Calculated properties

compound & symmetry & method & result \\
\hline
AlGaZn4Pt2 & No. 187 & r²SCAN & mean Bader basin volume V_Bader of Pt 24.7 Å^3; mean Bader basin volume V_Bader of Zn 13.4 Å^3; mean Bader basin volume V_Bader of Ga 14.0 Å^3; mean Bader basin volume V_Bader of Al 7.3 Å^3 \\
CrCoNiRh & Pmmm & r²SCAN & mean Bader basin volume V_Bader of Cr 9.9 Å^3; mean Bader basin volume V_Bader of Co 11.2 Å^3; mean Bader basin volume V_Bader of Ni 11.7 Å^3; mean Bader basin volume V_Bader of Rh 15.7 Å^3 \\
Ni4O9P2 & No. 14 & r²SCAN+U & mean Bader basin volume V_Bader of Ni 9.4 Å^3; mean Bader basin volume V_Bader of P 2.8 Å^3; mean Bader basin volume V_Bader of O 12.6 Å^3 \\
Zn2CoTi & No. 59 & r²SCAN & mean Bader basin volume V_Bader of Ti 10.2 Å^3; mean Bader basin volume V_Bader of Co 14.7 Å^3; mean Bader basin volume V_Bader of Zn 14.2 Å^3 \\